First-principles data

[HSE06-D3(BJ)//r2SCAN+rVV10] Si(100) 2×1 with both atoms of every dimer bearing one H, etch step (*Si)2(*SiH)SiH + HCl(g) → (*Si)2(*SiH)SiCl + H2(g) (HCl replacing H), simulation cell with a 1.18 nm² cross-section parallel to the surface (remark: r2SCAN+rVV10 missed its lab check on barriers): intrinsic activation energy (relative to the adsorbed reactant) = 1.27 eV, E_TS relative to the separated reactants = 1.05 eV, E_TS − E_products(ads) = 1.93 eV, overall energy barrier, desorption included (largest energy rise from any state to any later state) = 1.27 eV
[HSE06-D3(BJ)//r2SCAN+rVV10] amorphous SiO2 with 4.1 OH/nm², reaction [C2H3O2]* + Ru(acac)3 → acac* + [C2H3O2]Ru(acac)2 (Ru(acac)3 = tris(acetylacetonato)ruthenium) at a full inhibitor layer of acetic acid (bound by AcOH + OH* → C2H3O2* + H2O; 3.4 per nm²), cell footprint 1.45 nm² (remark: not checked against measurements; crowded by its periodic images; from a constrained structure, not a true saddle; one patch of a glass that a learned potential made; the slab has a lower form): E_a from the adsorbed state = 2.57 eV